DFT results

1. Sr3CaPd4P4 in Pmm2: DFT (PBEsol) ΔE_f -1.04 eV per atom
2. orthorhombic FeCo4Si3 in Cmmm: DFT-LDA (remark: doubtful: the cell and its end members may not have kept one structure) E_mix (ref. Fe5Si3 and Co5Si3, both Cmmm) 18.41 meV/atom
3. dehydroxylated pyrophyllite (Al2Si4O11): r2SCAN+D3(BJ) calculated min. direct gap 4.968 eV
4. trigonal SrLaZn2Si2 in P-3m1: HSE06 hybrid DFT calculated E_g 0.00 eV
5. trigonal Rh2Co3Ni in P3m1, (11-20)-oriented surface, 7.7 Å thick layer: r2SCAN meta-GGA electron work function 4.45 eV
6. WTi2C2Si in P63/mmc: OFR2 electronic DOS in a window of about ±0.4 eV centered on the Fermi energy 0.464 states/eV per atom
7. hexagonal ordered Sn0.5Ge0.25Si0.25 in P63mc, neutral Si-on-Sn antisite (next to 1 Si and 3 Sn), simulation box of 32 atoms: r2SCAN meta-GGA electronic DOS in a window of about ±0.4 eV centered on the Fermi energy 0.181 states/eV per atom
8. monoclinic Ga7AlN5P3 in Pm, neutral Ga vacancy (site 1 of 7), 32-atom supercell, referenced to the pure elements: DFT (PBEsol) E_f 3.68 eV
9. ditin trisulfide (Sn2S3), S-site Cl (2-fold site) in a sheet, 1 out of 18: MS0 electron work function 4.43 eV
10. hexagonal Ni5Al in P-62m: EAM (force field) bulk modulus B_0 166 GPa
11. orthorhombic Ni5Al3 in Cmmm, Ni-site Zn (next to 4 Al and 8 Ni), 1 out of 20: optB86b-vdW (remark: doubtful: it includes the strain energy of another functional's geometry) energy of substitution 0.41 eV
12. BaCu2Al3 in P6/mmm, Pd substituting for Cu, 1 in 12: SG4 electronic DOS in a window of about ±0.4 eV centered on the Fermi energy 0.384 states/eV per atom